DFT results

[r2SCAN+U+rVV10] Tl2VHCl6 (P21/c): mh* (10° from a) = 2.4 m_0, b-axis hole effective mass = 4.1 m_0, hole effective mass mh* at 10° from the (001) normal = 6.6 m_0
[r2SCAN+rVV10] La2GeBr2 (R-3m): hole effective mass mh* in the (001) plane = 1.2 m_0, hole mass parallel to the c-axis = 25 m_0
[r2SCAN+U] KCo(CO3)(PO4) (P-1): mh* at 2° from [1−10] = 2.1 m_0, mh* at 20° from [110] = 9.4 m_0, hole eff. mass (8° from c) = 14 m_0
[DFT (r2SCAN)] CaMg3O4 (Pmmm): hole mass parallel to the c-axis = 1.3 m_0, b-axis hole effective mass = 1.6 m_0, m*h,a = 3.6 m_0
[r2SCAN+rVV10] Rb3Pb2USe6 (C2/m): m*h,a = 0.67 m_0, b-axis hole effective mass = 0.77 m_0, hole effective mass mh* normal to the (001) plane = 32 m_0
[r2SCAN+rVV10] SbSeF (P3m1): hole effective mass mh* in the (001) plane = 1.1 m_0, hole mass parallel to the c-axis = 0.30 m_0
[r2SCAN+rVV10] Na3Cr2TiTe6 (C2/m): mh* (12° from a) = 0.43 m_0, b-axis hole effective mass = 1.9 m_0, hole effective mass mh* at 12° from the (001) normal = 3.0 m_0
[r2SCAN+U] Cu5Co19O32 (Cm): b-axis hole effective mass = 8.1 m_0, m*h,a = 22 m_0
[r2SCAN+rVV10] KPSe2S (Immm): m*h,a = 0.33 m_0, hole mass parallel to the c-axis = 1.8 m_0, b-axis hole effective mass = 11 m_0
[DFT (r2SCAN)] EuBiO2I (P2_1/m): b-axis hole effective mass = 23 m_0
[DFT (r2SCAN)] Cs2AuF6 (C2/m): mh* at 12° from [101] = 50 m_0
[r2SCAN+rVV10] C10H10ClCrNO3 (P-1): mh* at 7° from [011] = 8.1 m_0, mh* (6° from a) = 30 m_0
[DFT (r2SCAN)] PaTiO4 (P2/c): hole mass 10° off the bc-plane normal = 15 m_0, hole eff. mass (10° from c) = 44 m_0
[r2SCAN+rVV10] Ag3VTe4 (Pmn2_1): b-axis hole effective mass = 0.35 m_0, m*h,a = 0.39 m_0, hole mass parallel to the c-axis = 0.89 m_0
[DFT (r2SCAN)] Fr3ZnH5 (I4/mcm): hole effective mass mh* in the (001) plane = 0.78 m_0, hole mass parallel to the c-axis = 0.58 m_0
[DFT (r2SCAN)] BaCdScF7 (Cmcm): m*h,a = 4.3 m_0, hole mass parallel to the c-axis = 12 m_0